PET-OMAD-S (machine-learned potential) gives Cd3Zn2Te5 (I-4m2) an E_form of -0.38 eV per atom.